Calculated properties

* EuSn3 in P4/mmm: DFT-r2SCAN E_f -0.5 eV per atom; vs experiment: EuSn3 (AuCu3 type, Pm-3m): formation enthalpy -50.48 kcal/mol
* MnZnTe2 in R3m: DFT (LDA) (remark: not the ground state) atomic volume 28 Å³/atom